GGA-PBEsol run on SnNBr (P4/nmm) finished: density = 5.852 g/cm³, mean distance to the nearest neighbour = 2.500 Å, lattice constant a = 3.767 Å, lattice constant c = 8.505 Å, mean distance from the Sn site to its 4 nearest neighbours = 2.163 Å
r²SCAN run on Ti3Ir2NiGa3 (P-62m) finished: density = 10.10 g/cm³, mean distance to the nearest neighbour = 2.552 Å, lattice constant a = 7.098 Å, lattice constant c = 3.000 Å, mean distance from the Ga site to its 2 nearest neighbours = 2.430 Å
r²SCAN run on monoclinic Ag4Ga4Sc3Zr (C2/m) finished: density = 7.044 g/cm³, mean distance to the nearest neighbour = 2.715 Å, lattice constant a = 14.91 Å, lattice constant b = 4.467 Å, lattice constant c = 7.755 Å, β of the conventional cell = 121.3 °
r²SCAN run on cubic PdSi (Pm-3m) finished: density = 7.999 g/cm³, mean distance to the nearest neighbour = 2.627 Å, lattice constant a = 3.034 Å, mean distance from the Pd site to its 8 nearest neighbours = 2.627 Å [expt.: PdSi (Pnma): density 7.69 g/cm³]